Simulation summary

## cubic PbRb₂ClF₆ (space group Fm3̄m)
DFT (PBEsol) results
average volume per atom: 21.6 A^3/atom

## BaPbTi2O6 (space group Pmm2)
DFT (PBEsol) results
ρ: 7.127 g/cm^3
average nearest-neighbor distance: 2.030 angstrom
a-axis lattice constant: 3.922 angstrom
cell length b: 5.621 angstrom
c: 5.667 angstrom
average distance from the Ti site to its 6 nearest neighbors: 1.991 angstrom

## RbLiSO (space group P3m1)
PBE+SOC results
calculated minimum vertical band gap: 0.800 eV

## trigonal Mg₃P₂ (space group P3̄m1)
PET-OMAD-S (machine-learned potential) results
stiffness matrix element C44: 31.54 GPa
νH: 0.304
longitudinal wave velocity of the polycrystalline aggregate: 6.525 km s⁻¹
aggregate shear-wave velocity VS: 3.464 km s⁻¹
elastic-constant Debye temperature TD: 430.2 K

## ScZr4Ni5Sn5 (space group R3m)
DFT (PBE) results
a-axis lattice constant: 4.350 angstrom
c: 53.28 angstrom

## cubic KNaO (space group F4̄3m)
GW (G0W0@PBE) results
calculated energy band gap: 3.07 eV

## GeSi7 (space group C2/m)
SCAN results
calculated minimum vertical band gap: 0.867 eV

## tetragonal Mg₄STe₃ (space group P4̄m2)
optB88-vdW results
average volume per atom: 31.2 A^3/atom

## triclinic AgGeF₆ (space group P1̄), on the lattice of AgSnF6
DFT (PBEsol) results
mean density of states in a window of roughly ±0.2 eV centred on EF: 0.536 states/eV per atom

## HfZrSe4 (space group P4/nbm)
HSE06@PBE results
calculated minimum vertical band gap: 1.235 eV

## AuCu3Sn4 (space group C2/m), -2.25% biaxial strain in the (001) plane
DFT (PBE) results
mean density of states in a window of roughly ±0.2 eV centred on EF: 0.307 states/eV per atom
elastic strain energy: 8.985 meV/atom
half-trace of the in-plane stress tensor (compression negative): -3.177 GPa

## hcp Zn (space group P6₃/mmc)
DFT (LDA) results
mean density of states in a window of roughly ±0.2 eV centred on EF: 0.177 states/eV per atom
average Fermi velocity: 14.67 10⁵ m/s

## TaWRu (space group Amm2)
DFT (r2SCAN) results
calculated energy band gap: 0.00 eV

## FeCoPtNi (space group Pmmm), +1% biaxial strain in the (001) plane
DFT (PBE) results
mean density of states in a window of roughly ±0.2 eV centred on EF: 0.722 states/eV per atom
spin polarization near EF: -52.86 %
maximum local spin moment: 2.917 Bohr magnetons
elastic strain energy: 2.440 meV/atom
half-trace of the in-plane stress tensor (compression negative): 3.053 GPa

## orthorhombic V₂WNbO₈ (space group Cmm2), +2.4% biaxial strain in the (100) plane, other dimensions held
DFT (PBEsol) results
net magnetic moment μ: 0.33 μ_B/atom

## orthorhombic SnPb₇S₄Se₄ (space group Cmmm)
DFT (PBE) results
average volume per atom: 28.4 A^3/atom